Calculated properties

| Compound | Symmetry | System | experiment | Method | Result |
|---|---|---|---|---|---|
| alpha-quartz germanium dioxide | - | (0001) facet, t_film = 7.6 Å | bulk GeO2 (hexagonal, quartz type, P3121): band gap = 6.6 eV | r2SCAN+D3(BJ) | calculated minimum direct band gap 3.279 eV |
| Cr2F3Cl3 | - | Co substituting for Cr in a sheet, 25% Co | - | PBE+U | total magnetization of the cell 13 μ_B; maximum spin magnetic moment on a single atom 3.046 μ_B |
| θ-alumina | - | (100) facet, t_film = 5.8 Å | - | HSE06+D3(BJ) | ionization potential (IP) 8.3 eV |
| Ge2SbAuTe5 | P3m1, trigonal | (11-20) facet, t_film = 4.3 Å | - | PBEsol | electron affinity (EA) 4.1 eV |
| ordered Ga0.5Al0.5As0.5Sb0.5 | R3m, rhombohedral | (11-20) facet, t_film = 8.4 Å | - | HSE06@PBE | calculated minimum direct band gap 1.629 eV |
| Re2MoO9 | Cmmm, orthorhombic | P dopant on an O site (P_O) (site 4 of 4), on 1 of 18 sublattice sites | - | PBEsol | substitutional energy 7.0 eV |
| NiCu | P-6m2, hexagonal | (11-20) facet, t_film = 8.6 Å | - | PBEsol | work function 4.7 eV |
| PdZn3 | P-6m2, hexagonal | neutral vacancy on the Zn sublattice (V_Zn) (next to 3 Pd and 9 Zn), 36-atom simulation cell | - | LDA | density of electronic states g(E) within roughly 0.4 eV on either side of the Fermi level 0.362 states/eV per atom |